Calculations on interstitial O near the interface of amorphous Al2O3 on monolayer MoS2 (0.4 Å into the monolayer MoS2 from interface 1, bonded to 1 S at charge 0, bonded to 2 Al + 1 H at charge -2) with HSE06+D3(BJ) (remark: one site in one model; the defect moves or rebonds away from this site) yield a net spin magnetic moment in charge state 0 of 0.00 μ_B, a nearest-neighbor distance of the O atom, to S, charge state 0 of 1.466 Å and an IAO charge of the O atom, charge state 0 of -0.82 e. Calculations on nitrogen in place of carbon close to where SiO<sub>2</sub> meets the polar surfaces of the 4H polytype of SiC (in 4H-SiC, 3.9 Å from Si-face SiO<sub>2</sub>/4H-SiC(0001) interface 1, site coordinated by 4 Si) with hybrid DFT (HSE06) (remark: one site in one model) yield a net spin magnetic moment in charge state +1 of 0.00 μ_B, a nearest-neighbor distance of the N atom, to Si, charge state +1 of 1.912 Å and an IAO charge of the N atom, charge state +1 of -0.91 e. Calculations on interstitial H near the interface of amorphous Al2O3 on SnO(001) (4.9 Å inside a-Al<sub>2</sub>O<sub>3</sub> from interface 2, coordinated by 1 O (q = +1) or 2 Al (q = -1)) with HSE06+D3(BJ) (remark: one site in one model; its depth differs with its charge) yield a net spin magnetic moment in charge state -1 of 0.00 μ_B, a nearest-neighbor distance of the H atom, to Al, charge state -1 of 1.626 Å and an IAO charge of the H atom, charge state -1 of -0.26 e. With hybrid DFT (HSE06), we obtain for Al on Zr's site near the interface of amorphous ZrO2 on amorphous Al2O3 (4.7 Å into the amorphous ZrO2 from interface 1, at a site bonded to 6 O) (remark: one site in one model) a net spin magnetic moment in charge state -1 of 0.00 μ_B, a nearest-neighbor distance of the Al atom, to O, charge state -1 of 1.857 Å and an IAO charge of the Al atom, charge state -1 of 1.18 e. With hybrid DFT (HSE06), we obtain for the V_Ga-H complex near the interface of Si<sub>3</sub>N<sub>4</sub> on polar Al<sub>0.25</sub>Ga<sub>0.75</sub>N faces (3.2 Å into Al<sub>0.25</sub>Ga<sub>0.75</sub>N from its metal-face (0001) plane, which forms interface 1 with Si<sub>3</sub>N<sub>4</sub>) (remark: one site in one model) a net spin magnetic moment in charge state -1 of 1 μ_B, a nearest-neighbor distance of the H atom, to N, charge state -1 of 1.027 Å, an IAO charge of the H atom, charge state -1 of 0.32 e and a largest atomic Hirshfeld spin population, on N, charge state -1 of 0.76 μ_B. With hybrid DFT (HSE06), we obtain for C_O + H near the a-Al<sub>2</sub>O<sub>3</sub>/bixbyite-In<sub>2</sub>O<sub>3</sub>(001) interface (at a depth of 0.4 Å in amorphous Al<sub>2</sub>O<sub>3</sub> from interface 1) (remark: one site in one model; the defect moves or rebonds away from this site) a net spin magnetic moment in charge state +4 of 1 μ_B and a largest atomic Hirshfeld spin population, on C, charge state +4 of 0.55 μ_B. With hybrid DFT (HSE06), we obtain for interstitial H near the β-Ga<sub>2</sub>O<sub>3</sub>(010)/a-SiO<sub>2</sub> interface (1.6 Å inside a-SiO<sub>2</sub> from interface 2, coordinated by 1 O (q = +1) or 1 Ga (q = -1)) (remark: one site in one model; its depth differs with its charge) a net spin magnetic moment in charge state -1 of 0.00 μ_B, a nearest-neighbor distance of the H atom, to Ga, charge state -1 of 1.529 Å and an IAO charge of the H atom, charge state -1 of -0.10 e. Calculations on a regular Ge-Ge bond near the GeO<sub>2</sub>/Ge(001) interface with an F atom added (in the germanium, 1.1 Å away from interface 1) with hybrid DFT (HSE06) (remark: one site in one model) yield a net spin magnetic moment in charge state +1 of 0.00 μ_B, a nearest-neighbor distance of the F atom, to Ge, charge state +1 of 1.918 Å and an IAO charge of the F atom, charge state +1 of -0.49 e. Calculations on Al_Ga point defect near the interface of a coherent Al<sub>0.25</sub>Ga<sub>0.75</sub>N epilayer on GaN(0001) (GaN (0001) Ga-face against Al<sub>0.25</sub>Ga<sub>0.75</sub>N, interface 1, 6.2 Å into GaN, site bonded to 4 N) with hybrid DFT (HSE06) (remark: one site in one model) yield a net spin magnetic moment in charge state 0 of 0.00 μ_B, a nearest-neighbor distance of the Al atom, to N, charge state 0 of 1.895 Å and an IAO charge of the Al atom, charge state 0 of 1.08 e. Calculations on N on O's site near the interface of amorphous Al2O3 on amorphous In3GaZn2O8 (2.4 Å into the amorphous In3GaZn2O8 from interface 1, at a site bonded to 2 Ga + 1 Zn) with hybrid DFT (HSE06) (remark: one site in one model) yield a net spin magnetic moment in charge state 0 of 1 μ_B, a nearest-neighbor distance of the N atom, to Ga, charge state 0 of 1.860 Å, an IAO charge of the N atom, charge state 0 of -0.77 e and a largest atomic Hirshfeld spin population, on N, charge state 0 of 0.78 μ_B. Calculations on a near-interface Si vacancy, HfO<sub>2</sub>/SiO<sub>2</sub> on (110) Si (site coordinated to 4 Si in the Si layer, 4.4 Å below its upper (110) interface with SiO<sub>2</sub> (interface 1)) with hybrid DFT (HSE06) (remark: one site in one model) yield a net spin magnetic moment in charge state -1 of 1 μ_B, a shortest distance between Si atoms on opposite sides of the vacancy, charge state -1 of 2.78 Å and a largest atomic Hirshfeld spin population, on Si, charge state -1 of 0.47 μ_B. Calculations on a Si dangling bond (backed by two O and one Si) with Al in place of the Si near the interface of SiO2 on Si(110) (at a depth of 1.4 Å in amorphous SiO<sub>2</sub> from interface 1) with hybrid DFT (HSE06) (remark: one site in one model) yield a net spin magnetic moment in charge state 0 of 0.00 μ_B, a nearest-neighbor distance of the Al atom, to O, charge state 0 of 1.686 Å and an IAO charge of the Al atom, charge state 0 of 1.16 e.